[RPBE ΔSCF on r²SCAN+rVV10 geometries] uncovered, distorted (100) face of TaN in its cubic phase, surface Ta atom (bonded to 5 N, and to S of the adsorbate; 0.7 Å below the adsorbate-free surface's top heavy atom) beside intact adsorbed H2S, at a coverage of 0.65/nm² (remark: its lab check passed, but had no case like this; the thin slab distorts; the surface is metastable, as it has a lower form; the slab is probably too thin, so it may be 0.4 eV off; its calibration, in a metal, may not carry over; at best metastable, as a reacted form is lower): EB(Ta 4f7/2) (EF = 0, calibrated to one experimental line) = 23.75 eV
[r²SCAN+rVV10] hydrogen-terminated InN(000-1) surface, reaction SiH2(g) + H* → SiH3* (insertion in a surface bond) at a surface N atom, 75% H coverage of the top-layer atoms, lateral cell area 1.30 nm²: R(Si-N) in the transition-state geometry, new bond = 1.98 angstrom, R(Si-H) in the transition-state geometry, new bond = 1.59 angstrom, d(N–H) at the TS (bond cleaved) = 1.30 angstrom, lower bound on ν_imag at the transition state = 1336 cm^-1
[LAK on r²SCAN geometries] Si3Ge (P-4m2) with Tl on 6.25% of the Ge sites (7.5×10²⁰ cm⁻³), ordered alloy, periodic array of neutral dopants, at the undoped r2SCAN lattice, no spin-orbit coupling (remark: the same calculation in HSE06 missed its lab check): calculated change in Eg on adding as many holes to the undoped host in jellium = 0.015 eV, hole optical mass in the jellium-doped pure host at equal carrier density = 0.360 m_e, ħω_p (unscreened, undoped host with jellium background, equal hole density) = 1.70 eV
[PBE0-D3(BJ)/SMD//B3LYP-D4] the aqueous cleavage of the Sc-O bond of ScCl2(H2O)-OSc(OH)2(H2O) (a cluster model of Sc2O3) by OH⁻, 3 further explicit waters, etchant at 1 mol/L, hydrolysis (remark: this method missed its lab check; the metal has fewer neighbors than in many solids, so may react far more easily than its film; the metal may hold too few waters; ωB97M-V's barriers on metals are below measured ones; forms with a further bridge, which can be much lower, were left out): free energy of activation ΔG_act (25 °C, max. rise from reactants or any prior minimum) = 43.4 kJ/mol, log10 of the per-bond transition state theory rate in s⁻¹ at 25 °C in 1 M etchant = 5.2
[rev-vdW-DF2] atomic H adsorbed on Si-terminated C54-TiSi2(111) precovered with 1.7 C6H6 per nm², slab area 1.82 × 10⁻¹⁴ cm² per cell (remark: this method missed its lab check on clean surfaces): formation energy relative to H2(g) = -0.25 eV
[DFT-r2SCAN] a CuInP2S6-type monolayer of CuInP2Se6, at +4% biaxial strain, in a form with the mobile ion in the middle plane, moved towards the other metal, on the polar form's lattice (remark: not checked against measurements): energy measured from the polar state = 147.25 meV per 10-atom cell
[LAK on r²SCAN geometries] amorphous InGaO_x (In/Ga = 1/1), In atom (bonded to 6 O; 3.88 Å from the defect) at an O vacancy (charge +2; the missing O was bonded to 1 In and 2 Ga; nearest metals Ga at 2.2 Å, Ga at 2.3 Å, In at 2.5 Å, Ga at 2.8 Å and Ga at 3.6 Å) (remark: such values missed their lab check, which had only other elements; a learned potential made the glass): ¹¹⁵In NMR quadrupolar coupling parameter C_Q = 181 MHz
[PBE0-D3(BJ)/SMD//B3LYP-D4] B-O bond cleavage in B(OH)2-OSi(OH)3 (a borosilicate glass cluster model) by F⁻ in aqueous solution, with 2 extra explicit water molecules and 1 M etchant, via an associative route (remark: this method missed its lab check): relative Gibbs energy of the pre-reactive complex (25 °C, separated reactants as zero) = -14.7 kJ/mol, ΔG of TS1 for B-F bond formation at 25 °C with respect to the separate reactants = 19.2 kJ/mol, ΔG of the adduct intermediate with respect to the separate reactants at 25 °C = -13.1 kJ/mol, Gibbs free energy of TS2 (B–O bond cleavage) relative to the separated reactants at 25 °C = 59.8 kJ/mol, ΔG of the product complex vs. separated reactants (25 °C) = -10.2 kJ/mol
[transition-state theory on RPBE//r²SCAN+rVV10] 4H-SiC(0001) surface with each topmost Si atom terminated by one H atom, etch step (*C)2SiH2 + H(g) → (*C)SiH3 + *C• (H• breaking the Si-C back bond, from the Si side; once the site has reacted with 1 H2), simulation box with 0.98 nm² in-plane area (remark: r2SCAN+rVV10 missed its lab check on barriers; a lower path may exist; on the hexagonally stacked one of this polytype's two terraces; semilocal DFT tends to lower or remove radicals' barriers): log10 of the reaction rate per free site in s⁻¹ from the gas phase at 1 Torr and 25 °C = 0.9
[r²SCAN on r²SCAN+rVV10 geometries] hexagonal La2O3 with a bare (0001) surface, surface O atom (bonded to 3 La, and to Si of the adsorbate; 0.4 Å above the adsorbate-free surface's top heavy atom) beside reacted SiMe3Cl (split into C3H9Si (on O) and Cl (on La)), at a coverage of 0.83/nm² (remark: other products may be lower): ground-state QTAIM charge of O = -1.57 e
[ωB97M-V/SMD//B3LYP-D4] aqueous reaction with reactants HF and SiF3(SiH2PH2) and products SiF4 and SiH3(PH2), non-ionized species at 1 mol·L⁻¹ in pure water, solvent not modeled explicitly (remark: checked against only a few measurements; the continuum hydrates HF too weakly): reaction free energy at 25 °C = -130.0 kJ/mol, electronic reaction energy = -120.9 kJ/mol
[LAK on r²SCAN geometries] amorphous In-Ga oxide (In:Ga = 1:2), O atom (bonded to 1 In and 2 Ga; 3.26 Å from the defect) at an O vacancy (charge 0; the missing O was bonded to 2 In and 1 Ga; nearest metals Ga at 1.6 Å, In at 1.7 Å, In at 2.7 Å, In at 2.9 Å and Ga at 3.4 Å) (remark: such values missed their lab check; a learned potential made the glass): ¹⁷O C_Q = 5.87 MHz
[DD-PBE0 on HSE06 geometries] monoclinic hafnium oxide, vanadium substituting for Hf, charge +2, spin 1/2, about C1 symmetry, nucleus: Hf with 7 O at 2.01 to 2.29 Å, 2.14 Å from the atom with the most spin (remark: hardly checked against measurements for such a metal; a lower, rearranged state exists; the isotropic part lacks core polarization): isotropic component of the ¹⁷⁷Hf hyperfine tensor = -17.6 MHz, dipolar ¹⁷⁷Hf hyperfine coupling constant T (A∥ = a_iso + 2T) = -0.70 MHz
[r²SCAN+rVV10] AlN(0001) with 75% of the surface Al atoms terminated by NH2 and 25% by NH3, after adsorption of 8.0 HCl/nm², periodic surface cell, 1.00 nm² in area (remark: the polar slab has an unscreened field): q_Al from Bader analysis before modification, averaged over surface Al that will bond to 1 added Cl = 2.50 e, mean QTAIM (Bader) atomic charge of surface Al in the modified surface, 1 added Cl attached = 2.49 e, initial mean bond distance to back-bonded N neighbours, intact bonds, for surface Al that takes up 1 added Cl = 1.898 angstrom, final mean length of surviving Al–N back bonds at surface Al coordinated by 1 added Cl = 1.881 angstrom
[HSE06 on r²SCAN+rVV10 geometries] perovskite BaTiO3 with 2 K for Ba and 2 Ta for Ti in 8 formula units, one quasi-random cell, stress-free, space group Cm (remark: not checked against measurements): calculated Eg = 3.66 eV
[ωB97M-V//ωB97X-D3(BJ)] gaseous SbMe2(OiPr), name: isopropoxodimethylantimony: ΔE_relax (cation, neutral geometry → cation geometry) = -0.54 eV